Simulation summary

Compound & Space group & Theory & Result \\
\hline
HfTa₉Nb₂C₆ & Cm & r²SCAN & formation enthalpy -0.62 eV/atom \\
monazite-type CaSO₄ & - & HSE06 & theoretical E_g^dir 8.48 eV \\